First-principles data

compound & symmetry & system & method & remark & result & measured \\
\hline
InAlS3 & R-3 & Zn substituting for Al, 1 in 6 & PBE & - & a-axis length 6.353 Å; lattice parameter c 17.36 Å; average of the 6 shortest interatomic distances from the doping site 2.512 Å; lattice volume change on a per-atom basis 0.668 % & - \\
monoclinic TaS₃ & - & S-site P (site 6 of 9), 1 in 36 & MACE-MPA-0 (machine-learned potential) & doubtful: it includes the strain energy of another functional's geometry & ΔE_sub 0.93 eV & - \\
rutile MgF₂ & - & neutral H interstitial defect, 24-atom cell & SCAN & - & net spin magnetic moment per cell 1 Bohr magnetons; highest spin magnetic moment among all atomic sites 0.373 Bohr magnetons & - \\
monoclinic ScIn₃Ga₂N₆ & Cm & - & PET-OMAD-S (machine-learned potential) & - & GH 57.28 GPa; VRH-averaged elastic modulus E 151.8 GPa; maximum zone-centre vibrational frequency of the computational cell 629.8 cm⁻¹ & - \\
monoclinic SnSi₂O₆ & C2 & - & SevenNet-0 (machine-learned potential) & - & average volume per atom 15.0 A^3/atom & - \\
cubic Al₃GaAs₄ & P-43m & - & PBEsol+D3(BJ) & - & average volume per atom 22.6 A^3/atom & - \\
HfNI & R-3m & sheet, 1 layer & HSE03 & - & calculated Eg^dir 2.771 eV & - \\
(110)-oriented zinc-blende ZnO surface & - & 4.9 Å film & HSE06@PBE & - & IP 7.41 eV & ZnO (P63mc): ionisation energy 7.47 eV \\
W3MoS2Te6 & Pm & - & r2SCAN+D3(BJ) & - & a-axis length 6.257 Å; cell length b 3.385 Å; lattice parameter c 13.77 Å; lattice parameter β (conventional cell) 90.04 deg & - \\
(11-20)-oriented hexagonal Cs₃HBr₂ surface & P-6m2 & 4.9 Å film & HSE06@PBE & - & IP 4.60 eV & - \\
(11-20)-oriented hexagonal CsLiS surface & P6₃/mmc & 4.3 Å film & PBEsol & - & calculated E_gap 2.02 eV & - \\
(10-11)-oriented hexagonal Co₆MoSi₆ surface & P6/mmm & 3.7 Å film & r2SCAN & - & D(E) averaged from about 0.2 eV below to about 0.2 eV above EF 0.979 states/eV per atom & - \\